Computed values

trigonal Tl3Pd2 (space group P-3m1, no. 164); DFT (LDA); ΔEf: -0.18 eV per atom
tetragonal Au2Ti (space group I4/mmm, no. 139); TPSS; electronic density of states near the Fermi level (within about 0.2 eV): 0.534 states/eV per atom; mean Fermi velocity ⟨vF⟩: 2.583 10⁵ m/s; DOS spin polarization near EF: 42.61 %; largest local spin magnetic moment μ_spin: 0.324 μB
Cs2LiSb (space group F-43m); vdW-DF-cx; ΔEf: -0.51 eV per atom
In7Sn3 (space group C2/m); BEEF-vdW; calculated band gap: 0.00 eV
tetragonal PdNiPt8 (space group P4/m, no. 83); hybrid DFT (HSE06); calculated band gap: 0.00 eV
tetragonal Nb4Ta3Sc (space group P4/mmm, no. 123); WC (remark: doubtful: it includes the strain energy of another functional's geometry); ΔEf: 0.08 eV per atom
rhombohedral Rh4PtIr3 (space group R-3m, no. 166); MACE-MPA-0 (machine-learned potential); Hill shear modulus: 165.3 GPa; Young's modulus (Voigt–Reuss–Hill average): 426.3 GPa; elastic stiffness constant C11: 578.5 GPa; elastic stiffness constant C12: 230.1 GPa; elastic stiffness constant C13: 203.9 GPa; elastic stiffness constant C33: 603.7 GPa
Ni2CuSn (space group I4/mmm); DFT-PBEsol; electronic density of states near the Fermi level (within about 0.2 eV): 0.555 states/eV per atom; mean Fermi velocity ⟨vF⟩: 5.217 10⁵ m/s
trigonal LaAl2SiSn (space group P3m1, no. 156); hybrid DFT (HSE06); bulk modulus B0: 67 GPa
AuAlS2 (space group C2/c), -0.75% biaxial strain in the (001) plane; DFT-PBEsol (remark: without LO-TO splitting); highest-frequency Γ mode without LO–TO splitting: 454 1/cm
orthorhombic GaBAsSb (space group Pmm2, no. 25), pressurized to 3 GPa; DFT (r2SCAN); average volume per atom: 19.8 A^3/atom
tetragonal GaCuBa (space group P4/nmm, no. 129); hybrid DFT (HSE06); calculated band gap: 0.00 eV
Ag3Al (space group Imm2); hybrid DFT (HSE06); average volume per atom: 17.0 A^3/atom
tetragonal VPbO2H (space group P4/mmm, no. 123); hybrid DFT (HSE06) (remark: not the ground state); total magnetic moment per atom: 0.40 Bohr magnetons per atom
monoclinic TiCu4TeS3 (space group Cm, no. 8); DFT-PBEsol; Hill shear modulus: 37.71 GPa; Young's modulus (Voigt–Reuss–Hill average): 98.09 GPa; highest Γ-point phonon frequency of the simulation cell: 454.6 1/cm; excess enthalpy over a mechanical mixture of I-42m Cu4TiS4 and I-42m Cu4TiTe4: 17.22 meV atom⁻¹; VRH Poisson's ratio: 0.300; isotropic aggregate VP: 4.962 km s⁻¹
monoclinic ZnCuMg (space group Pm, no. 6); vdW-DF2; electronic density of states near the Fermi level (within about 0.2 eV): 0.301 states/eV per atom